r²SCAN ΔSCF on r²SCAN+rVV10 geometries predicts that a Hf atom (in C2H7HfO3Zn; bonded to 3 O, and to 2 O of the surface) of the adsorbed product of the step Hf-O-H* + ZnEt2 → Hf-O-ZnEt* + C2H6 (earlier: HfCl4 binds at O-H and loses Cl as HCl, then H2O replaces the grafted group's Cl with OH, releasing HCl (three times)) on α-cristobalite SiO2(101) with 4.9 single silanols per nm² (coverage 0.61 per nm²) (remark: its lab check passed, but had no case like this; its calibration, in a metal, may not carry over; the product may have lower forms; less sure for a transition metal in a compound) has a binding energy E<sub>b</sub> of the hafnium 4f7/2 level with respect to the vacuum level of the surface without adsorbates (calibrated to one measured line) of 22.60 eV.

ωB97M-V//ωB97X-D3(BJ) gives gaseous LiCl (name: lithium chloride) a Cl 3p character of the orbital vacated on vertical ionization of 99 % and a r<sub>rms</sub> of the orbital vacated on vertical ionisation of 1.2 Å.

r²SCAN+rVV10 predicts that wz-ZnO with a cation-site Cd concentration of 16.7% (zero pressure, one Zn<sub>40</sub>Cd<sub>8</sub>O<sub>48</sub> SQS, single-domain state) (remark: not checked against measurements) has an e33 piezoelectric coefficient of 1.41 C/m², an e31 piezoelectric coefficient of -0.68 C/m², an e15 piezoelectric coefficient of -0.54 C/m² and a piezoelectric stress constant e<sub>31</sub>,f of a clamped thin film of -1.50 C/m².

transition-state theory on ωB97M-V//r²SCAN+rVV10 gives HfCl4 adsorbed on Si(100)-(2×1):Cl with one Cl per dimer atom (10 Pa gas pressure, 1.18 nm² cell) (remark: not checked against measurements) a log10 of the equilibrium site occupancy (fraction of sites) by the intact molecule at 250 °C, neglecting reactions of -9.4.

DFT-r2SCAN gives GaAs (F-43m) with 6.25% of the As atoms replaced by S (1.4×10²¹ cm⁻³) (regular array of uncharged dopant atoms, r2SCAN-optimized cell of the undoped host, site point group -43m) (remark: not checked against measurements) an interatomic distance from S averaged over its first nearest neighbors (1NN) of 2.474 Å, an off-centre displacement of sulfur of 0.00 Å and an average nearest-neighbor distance of the replaced atom in the undoped crystal of 2.454 Å.

harmonic transition-state theory on RPBE//rev-vdW-DF2 predicts that the reaction AlCpI* → AlI* + (Cp)* on Al-terminated Al3Ta(110) (remark: the surface itself rearranges) has a 300 °C reverse rate constant per site at unit coverages, log10(k/s⁻¹) of 9.7.

transition-state theory on HSE06-D3(BJ)//r²SCAN+rVV10 gives the reaction C6H6N* + H2 → aniline + H* at a full inhibitor layer of aniline (bound by aniline + OH* → C6H6N* + H2O; 3.6 per nm²) on wurtzite CoO(0001) with 5.7 bridging OH per nm² (a model of cobalt's native oxide) (1.40 nm² cell, gas at 10 Pa) (remark: r2SCAN+rVV10 missed its lab check on layers' densities and losses; includes a rearrangement of the surface; the reference surface relaxed to a lower form; the surface rearranged as it relaxed) an Arrhenius activation energy at 250 °C, relative to the adsorbed state of 0.49 eV and a log10 of the rate constant from the adsorbed state in s⁻¹ at 250 °C of 6.4.

r²SCAN+rVV10 gives HfO<sub>2</sub> in the orthorhombic Pbcn structure with 3.12% Mg on the cation sublattice and 1.56% charge-compensating vacancies on the O sublattice (fully relaxed, single Hf<sub>31</sub>MgO<sub>63</sub> SQS) a volume per cation site of 36.36 Å³.

r²SCAN+rVV10 predicts that an unsupported (001) nanosheet comprising 4 cationic layers of m-HfO<sub>2</sub> (P21/c) (each surface carrying 2 added H<sub>2</sub>O per 26 Å²) (remark: not checked against measurements) has an average bond length of 2-fold coordinated surface O of 2.04 Å, an average Bader charge of 2-fold coordinated surface O of -1.28 e, an average bond length of 3-fold coordinated surface O of 2.09 Å, an average Bader charge of 3-fold coordinated surface O of -1.30 e, an average bond length of 4-fold coordinated surface O of 2.20 Å and an average Bader charge of 4-fold coordinated surface O of -1.34 e.

rev-vdW-DF2 predicts that an adlayer of ScCp on Sc/Si-terminated ScSi(010) (axes c < a < b) (surface cell area 1.6 nm²) (remark: the program warned about an electronic state) has a work function at a coverage of 5.0 per nm² of 2.83 eV and an average Bader charge per adsorbate at a coverage of 5.0 nm⁻² of -0.05 e.

RPBE//rev-vdW-DF2 gives the dissociation step *CH<sub>3</sub>N(C)CH → *CH<sub>3</sub>NCH + *C on the (111) facet of Rh an energy barrier for the surface reaction from the adsorbed initial state of 0.97 eV.

r²SCAN ΔSCF on r²SCAN+rVV10 geometries gives an O atom (in C5H9O2; bonded to C, and to Ti of the surface; one of 2 alike) of reacted tBuCOOH (split into C5H9O2 (on Ti) and H (on Ti)) on clean TiN(100) surface (adsorbed at a surface density of 0.86 × 10¹⁴ per cm²) (remark: its lab check passed, but had no case like this; other products may be lower) an O 1s binding energy (referenced to the Fermi level, calibrated to one measured line) of 532.02 eV.

HSE06 on r²SCAN geometries predicts that an In atom (bonded to 4 O; 3.78 Å from the defect) at interstitial H (charge -1; as a hydroxyl; nearest metals Zn at 2.5 Å, Zn at 2.5 Å, Zn at 2.7 Å, Zn at 3.2 Å and Zn at 3.6 Å) in a-InGaZnO<sub>4</sub> at a low density of 5.53 g/cm³ (remark: such values missed their lab check, which had only other elements; a learned potential made the glass; it may ionize in a larger cell; metals trap two of the electrons, and in HSE06 such forms are almost never as stable as charge +1; includes a lasting rearrangement of the glass) has an indium-115 quadrupolar coupling C_Q of -214 MHz.

scalar-relativistic MP2 predicts that an isolated neutral Be–O atom pair (lowest-lying state found, classical elastic scattering, repulsive part of the interaction, vs. relative kinetic energy) (remark: not checked against measurements; less sure, as one determinant describes the pair poorly) has a cross section for momentum transfer at an energy of 3000 eV of 0.0495 Å².

PBE0-D3(BJ) predicts that the gas-phase reaction LaEt3 + NH3 → LaEt2(NH2) + C2H6 has a transition-state imaginary wavenumber (magnitude) of 1296 1/cm, a transition-state N-H bond length (bond being broken) of 1.297 Å, a transition-state La-C bond length (bond being broken) of 2.670 Å, a TS C-H bond distance (bond being made) of 1.484 Å and a TS La-N bond distance (bond being made) of 2.476 Å.

r²SCAN-D4//ωB97X-D3(BJ) gives the gas-phase dissociative ionization e⁻ + RhCp(NCMe) → Rh(NCMe)⁺ (rearranged) + Cp + 2 e⁻ (NCMe: acetonitrile) (remark: not checked against measurements) a minimum energy thermochemically required for the reaction at 0 K of 9.55 eV.

r²SCAN-D4//PBE0-D3(BJ) gives the gas-phase reaction ZnF2 + H2O → ZnF(OH) + HF (remark: not checked against measurements; the saddle lies below the separated products; the reactants first form a complex; the barrier from the reactants' complex may be much higher) an enthalpy of activation, ΔH‡, at T = 298 K for a single step, with separated reactants as the zero of enthalpy of -23.2 kJ mol⁻¹.

DFT-r2SCAN gives amorphous Ga-Zn-O (Ga:Zn = 5:1) containing one interstitial H<sub>2</sub> molecule (avg. of sites next to voids, E<sub>C</sub> − E<sub>F</sub> = 0, ref. H<sub>2</sub>(g)) (remark: a learned potential made the glass; not checked against measurements) a ΔE<sub>f</sub> of undissociated H<sub>2</sub> in the 0 charge state of 0.19 eV.

DFT-HSE06 predicts that a threefold-coordinated Ga with a dangling bond, bonded to two As and one O, near the interface of Al<sub>2</sub>O<sub>3</sub> on the cation-terminated In<sub>0.5</sub>Ga<sub>0.5</sub>As(001) surface (0.5 Å into the In0.5Ga0.5As from interface 2, the lower cation-terminated (001) face of In0.5Ga0.5As against Al2O3, total charge +1, reaction: Ga-H + H in a bond of the channel → bare Ga + H2) (remark: one path at one site in one model; the bonds that change differ from those named; not checked against measurements) has an energy of the initial configuration referenced to the lone neutral dangling bond, a free H<sub>2</sub> molecule and a hole at the In<sub>0.5</sub>Ga<sub>0.5</sub>As VBM of -0.96 eV, a transition state (TS) energy with the zero set at the non-interacting neutral dangling bond, gas-phase H<sub>2</sub> and In<sub>0.5</sub>Ga<sub>0.5</sub>As valence-band-edge hole of -0.11 eV and a final-state energy relative to the isolated neutral dangling bond, gas-phase H<sub>2</sub> and a hole at the In<sub>0.5</sub>Ga<sub>0.5</sub>As VBM of -1.09 eV.

r²SCAN+rVV10//rev-vdW-DF2 gives the dissociation of adsorbed MoO<sub>2</sub>I into adsorbed MoO<sub>2</sub> and I on Mo(110) (remark: this method puts whole depositions too far uphill; a bond is so stretched that an adsorbate may be little more than its pieces) a ΔE of reaction with adsorbates at infinite separation of -0.19 eV.

HSE06 (partly with r²SCAN force constants) + T-matrix and Boltzmann transport gives interstitial Al in C [Fd-3m] (charge +2, 1 unpaired electron, no free-carrier scattering, 1e20 defects/cm³) (remark: the same calculation in r2SCAN missed its lab check on dopants that give free carriers; leaves out scattering by the defect's spin or reorientation; from a small supercell, whose images affect the defect strongly) an average inverse relaxation time for phonon-defect scattering at 4 THz of 0.79 ns⁻¹, an average inverse relaxation time for phonon-defect scattering at 6 THz of 5.5 ns⁻¹, an average inverse relaxation time for phonon-defect scattering at 8 THz of 39 ns⁻¹, an average inverse relaxation time for phonon-defect scattering at 12 THz of 250 ns⁻¹, an average inverse relaxation time for phonon-defect scattering at 16 THz of 180 ns⁻¹ and an average inverse relaxation time for phonon-defect scattering at 24 THz of 190 ns⁻¹.

HISS predicts that near-interface V_O, amorphous HfO<sub>2</sub> on 1L MoS<sub>2</sub> (5.2 Å deep in the a-HfO<sub>2</sub> layer measured from interface 1, bonded to 4 Hf) (remark: one site in one model; shallow levels aren't counted; a nearby site is lower; a lower state of another sort isn't counted; a lower structure may be missing) has a lowest-energy charge state throughout the monolayer MoS<sub>2</sub> gap of 2 e.

ωB97M-V/SMD//B3LYP-D4 with no outer waters predicts that aqueous [Ta(OH)3(H2O)3]²⁺ (distorted octahedral, singlet) has an E(HOMO) of -12.051 eV, a lowest virtual orbital energy ε<sub>L</sub> (possibly a diffuse state) of 0.318 eV, a continuum solvation energy of -1022.1 kJ mol⁻¹ and a μ (center-of-mass origin) of 14.50 D.

r²SCAN+rVV10 predicts that the reaction P-O + HF → P-F + H-O of one molecule with one P-O bond in borophosphosilicate glass (BPSG) with 3 B and 2 P atoms per 14 Si atoms (Si<sub>28</sub>B<sub>6</sub>P<sub>4</sub>O<sub>75</sub> cell) (at the top of the reaction barrier for one typical bond of 1.57 Å, first shell of 4 O around the attacked P and 1 P + 1 Si around the departing O, whose bond angle is 134°) (remark: the glass is a bond-switching model; other bonds change too; the highest of 2 saddles; the H passes by way of another atom; a higher saddle may lie on the way) has a net Bader charge of the phosphorus atom under attack of 3.78 e, a leaving O Bader charge of -1.52 e, a net atomic charge of the molecule's F from Bader analysis of -0.81 e and a Bader charge q(H) of the transferred atom of 0.68 e.

B2GP-PLYP-D3(BJ)//ωB97X-D3(BJ) predicts that electron-impact polar dissociation of CrS gas to S⁻ + Cr⁺ (remark: not checked against measurements) has a minimum energy thermochemically required for the reaction at 0 K of 7.72 eV.

DFT-r2SCAN gives P segregated at the Σ3 (112)[1-10] symmetric tilt grain boundary in fcc Cu (1 solute atom per 0.63 nm²) (remark: this method missed its lab check) a minimum segregation energy over all sites, relative to a substitutional site in bulk Cu (negative if bound) of -0.35 eV.

HSE06 on r²SCAN+rVV10 geometries predicts that the HfS<sub>2</sub> monolayer supported on a polar α-In<sub>2</sub>Se<sub>3</sub>-like Ga<sub>2</sub>S<sub>3</sub> monolayer (cells: 1×1 on 1×1, strained to fit: polar layer, polar-layer dipole: away from HfS<sub>2</sub>, contact side: sixfold (CN = 6)) (remark: not checked against measurements) has an E<sub>VBM</sub>(Γ) − E<sub>vac</sub> (top side) of -7.027 eV, a projected weight of the highest-energy valence band state on layer 1 from the bottom of 0.00 %, a projected weight of the highest-energy valence band state on layer 2 from the bottom of 100 %, a M-point conduction-band minimum (CBM) measured from the upper-surface vacuum level of -4.981 eV, a CBM weight on layer 1 from the bottom of 10 % and a CBM weight on layer 2 from the bottom of 90 %.

PBEsol (partly with r²SCAN force constants) + T-matrix and Boltzmann transport gives a Mo substitutional on B (Mo<sub>B</sub>) in cubic AsB [F-43m] (q = +1, S = 2/2, without phonon–carrier scattering, n<sub>def</sub> = 1×10²⁰ cm⁻³) (remark: the same calculation in r2SCAN missed its lab check on dopants that give free carriers; leaves out scattering by the defect's spin or reorientation; from a small supercell, whose images affect the defect strongly) a phonon thermal conductivity at 300 K with the defect's mass mismatch but unchanged force constants of 177 W m⁻¹ K⁻¹ and a lattice thermal conductivity at 300 K with defect scattering from force-constant changes only of 125 W m⁻¹ K⁻¹.

r²SCAN+rVV10//rev-vdW-DF2 predicts that Al(N(CH<sub>3</sub>)<sub>2</sub>)3Cl* → Al(N(CH<sub>3</sub>)<sub>2</sub>)3* + Cl* on the Al/Ni-terminated NiAl(110) surface (remark: this method puts whole depositions too far uphill) has a ΔE of reaction with adsorbates at infinite separation of -0.27 eV.

HSE06 on r²SCAN geometries gives a Zn atom (bonded to 4 O at 1.93 to 2.04 Å) in amorphous Ga-Zn-O with Ga:Zn = 1:1 (pristine, quenched model 1) (remark: such values missed their lab check; a learned potential made the glass) a QCC C_Q for Zn-67 of 16.3 MHz.

r²SCAN+rVV10 gives monolayer MoS<sub>2</sub> with 2.9 H per nm² adsorbed (1.40 nm² surface cell) (remark: from a provisional projection) a mean ICOHP for H-Mo pairs where the added H binds to 3 Mo of -1.79 eV and a mean H-Mo bond order (ICOBI) for added H bonded to 3 Mo of 0.25.

HSE06 on r²SCAN geometries gives a Ga atom (bonded to 5 O at 1.87 to 2.00 Å) in amorphous In-Ga oxide (In:Ga = 1:1) (defect-free, quenched sample 2) (remark: such values missed their lab check; a learned potential made the glass) a ⁷¹Ga C_Q of 31.0 MHz.